First-principles data

## wurtzite GaN (space group P63mc), Li on Ga's site next to Mn on Ga's site, charge -2, spin 2, about Cs symmetry, nucleus: Ga with 4 N at 1.92 to 1.96 Å, 3.2 Å from the atom with the most spin, mean of 2 alike
hybrid DFT (HSE06) results
remark: the isotropic part lacks core polarization
Fermi contact term for ⁶⁹Ga: 10.9 MHz
⁶⁹Ga anisotropic hyperfine parameter b (A∥ = a + 2b): 0.76 MHz

## monoclinic Ga2O3, Ga-site Li, charge -1, spin 1/2, on the Ga site with 4 O at a mean 1.84 Å, about Cs symmetry, nucleus: Ga with 6 O at 1.84 to 2.13 Å, 4.3 Å from the atom with the most spin, mean of 2 alike
PBEsol on HSE06 geometries results
remark: the isotropic part lacks core polarization
Fermi contact term for ⁶⁹Ga: -14.8 MHz
⁶⁹Ga anisotropic hyperfine parameter b (A∥ = a + 2b): 0.34 MHz